| Compound | Space group | System | Theory | Remark | Ballistic conductance per cross-sectional area (300 K, current along the wire) [×10¹⁵ S/m²] |
|---|---|---|---|---|---|
| TiAl | #123 | freestanding [001]-oriented nanowire, 0.95 nm in diameter,, indices of the four-atom cell, 18 atoms per repeat, as Al9Ti9, in a competing spin state with moments of up to 1.05 μB that sum to 3.91 μB | RPBE on rescaled r²SCAN geometries | not checked against measurements; another spin state competes | 0.371 |
| NiSi | #62 | freestanding [010]-oriented nanowire, 1 nm in diameter,, one 22-atom Ni₁₁Si₁₁ unit per period, alternative magnetic configuration with atomic moments totaling 0.44 μB, the largest 0.1 μB | r2SCAN | not checked against measurements; another spin state competes | 0.536 |